Calculated properties

At the r2SCAN-D4//ωB97X-D3(BJ) level, the gas-phase dissociative electron attachment e⁻ + CoCp(CO)(SMe2) → Co(CO)(SMe2) + Cp⁻ (remark: not checked against measurements; the double hybrid and the other functionals disagree; a ground state's spin is unsure) shows a thermochemical threshold energy at 0 K of 1.70 eV. According to B2GP-PLYP-D3(BJ)//ωB97X-D3(BJ), the gas-phase dissociative ionization e⁻ + Hf(allyl)(NMe2)3 → Hf(NMe2)3 + allyl⁺ + 2 e⁻ (remark: not checked against measurements) has a thermochemical threshold energy at 0 K of 11.03 eV. At the ωB97M-V//ωB97X-D3(BJ) level, the gas-phase dissociative ionization e⁻ + Ru(acac)2(cod) → Ru(acac)2 + cod⁺ + 2 e⁻ (acac: acetylacetonato, cod: 1,5-cyclooctadiene) (remark: not checked against measurements) shows a thermochemical threshold energy at 0 K of 10.79 eV. At the r2SCAN-D4//ωB97X-D3(BJ) level, the gas-phase dissociative electron attachment e⁻ + Mg(EtCp)F → Mg(EtCp)⁻ + F (remark: not checked against measurements) shows a thermochemical threshold energy at 0 K of 5.12 eV. According to r2SCAN-D4//ωB97X-D3(BJ), the gas-phase dissociative ionization e⁻ + Hf(OMe)3(SMe) → Hf(OMe)3 + SMe⁺ (rearranged) + 2 e⁻ (remark: not checked against measurements) has a thermochemical threshold energy at 0 K of 11.75 eV. At the B2GP-PLYP-D3(BJ)//ωB97X-D3(BJ) level, the gas-phase dissociative electron attachment e⁻ + Hf(NMe2)3(SMe) → Hf(NMe2)2(SMe)⁻ + NMe2 (remark: not checked against measurements) shows a thermochemical threshold energy at 0 K of 3.97 eV. According to ωB97M-V//ωB97X-D3(BJ), the gas-phase dissociative ionization e⁻ + TiCp(NMe2)3 → TiCp(NMe2)2 + NMe2⁺ (rearranged) + 2 e⁻ (remark: not checked against measurements) has a thermochemical threshold energy at 0 K of 8.36 eV. According to ωB97M-V//ωB97X-D3(BJ), the gas-phase dissociative ionization e⁻ + MgCp(OtBu) → MgCp⁺ + OtBu + 2 e⁻ (remark: not checked against measurements) has a thermochemical threshold energy at 0 K of 10.65 eV. According to ωB97M-V//ωB97X-D3(BJ), the gas-phase dissociative ionization e⁻ + Sn(MeCp)2 → Sn(MeCp) + MeCp⁺ + 2 e⁻ (remark: not checked against measurements; a ground state's spin is unsure) has a thermochemical threshold energy at 0 K of 10.67 eV. At the PBE0-D3(BJ)//ωB97X-D3(BJ) level, the gas-phase dissociative ionization e⁻ + Cr(CO)4(NMe3) → Cr(CO)3(NMe3) + CO⁺ + 2 e⁻ (remark: not checked against measurements) shows a thermochemical threshold energy at 0 K of 15.50 eV. At the PBE0-D3(BJ)//ωB97X-D3(BJ) level, the gas-phase dissociative electron attachment e⁻ + MoCl5(hmds) → MoCl5 + hmds⁻ (hmds: bis(trimethylsilyl)amido) (remark: not checked against measurements) shows a thermochemical threshold energy at 0 K of -1.05 eV. At the CCSD(T)//ωB97X-D3(BJ) level, the electron-impact fragmentation of MoCl4Br gas into the cation MoCl3Br⁺ and the atomic anion Cl⁻ (remark: not checked against measurements; some of this molecule's thresholds have a large triples correction) shows a thermochemical threshold energy at 0 K of 7.01 eV. According to PBE0-D3(BJ)//ωB97X-D3(BJ), the gas-phase ion-pair formation e⁻ + YCl3(NMe3) → YCl3⁻ + NMe3⁺ + e⁻ (remark: not checked against measurements) has a thermochemical threshold energy at 0 K of 7.74 eV. At the CCSD(T)//ωB97X-D3(BJ) level, the gas-phase dissociative ionization e⁻ + ZnMe2(NHMe2) → ZnMe(NHMe2)⁺ + CH3 + 2 e⁻ (remark: not checked against measurements) shows a thermochemical threshold energy at 0 K of 7.92 eV. According to B2GP-PLYP-D3(BJ)//ωB97X-D3(BJ), the gas-phase dissociative ionization e⁻ + GaCl2(SMe) → GaCl2 + SMe⁺ (rearranged) + 2 e⁻ (remark: not checked against measurements) has a thermochemical threshold energy at 0 K of 11.19 eV. According to B2GP-PLYP-D3(BJ)//ωB97X-D3(BJ), the gas-phase dissociative ionization e⁻ + CoCp(CO)(py) → Co(CO)(py)⁺ + Cp + 2 e⁻ (py: pyridine) (remark: not checked against measurements; the double hybrid and the other functionals disagree; a ground state's spin is unsure; spin-contaminated) has a thermochemical threshold energy at 0 K of 7.63 eV. At the PBE0-D3(BJ)//ωB97X-D3(BJ) level, dissociative electron attachment to gas-phase AsCl2(NiPr2) forming NiPr2⁻ and AsCl2 (remark: not checked against measurements) shows a thermochemical threshold energy at 0 K of 1.81 eV. According to PBE0-D3(BJ)//ωB97X-D3(BJ), the gas-phase dissociative ionization e⁻ + AsH(NEt2)2 → As(NEt2)2⁺ + H + 2 e⁻ (remark: not checked against measurements) has a thermochemical threshold energy at 0 K of 8.36 eV. According to B2GP-PLYP-D3(BJ)//ωB97X-D3(BJ), the gas-phase ion-pair formation e⁻ + Ti(NMe2)2(OH) → Ti(NMe2)(OH)⁻ + NMe2⁺ (rearranged) + e⁻ (remark: not checked against measurements; spin-contaminated) has a thermochemical threshold energy at 0 K of 9.11 eV. At the CCSD(T)//ωB97X-D3(BJ) level, the gas-phase dissociative ionization e⁻ + CrO2H(OiPr) → CrO2H + OiPr⁺ (rearranged) + 2 e⁻ (remark: not checked against measurements; some of this molecule's thresholds have a large triples correction) shows a thermochemical threshold energy at 0 K of 9.87 eV. According to CCSD(T)//ωB97X-D3(BJ), the gas-phase dissociative ionization e⁻ + In(NMe2) → In + NMe2⁺ (rearranged) + 2 e⁻ (remark: not checked against measurements) has a thermochemical threshold energy at 0 K of 8.26 eV. At the CCSD(T)//ωB97X-D3(BJ) level, the gas-phase dissociative electron attachment e⁻ + BMe3(NHMe2) → BMe2(NHMe2)⁻ (as loosely held pieces) + CH3 (remark: not checked against measurements) shows a thermochemical threshold energy at 0 K of 4.69 eV. At the CCSD(T)//ωB97X-D3(BJ) level, the gas-phase dissociative electron attachment e⁻ + OsCp2 → OsCp + Cp⁻ (remark: not checked against measurements; a structure keeps a stray imaginary mode) shows a thermochemical threshold energy at 0 K of 4.86 eV. At the ωB97M-V//ωB97X-D3(BJ) level, the gas-phase ion-pair formation e⁻ + GeH(NMe2)2 → GeH(NMe2)⁻ + NMe2⁺ (rearranged) + e⁻ (remark: not checked against measurements) shows a thermochemical threshold energy at 0 K of 6.73 eV.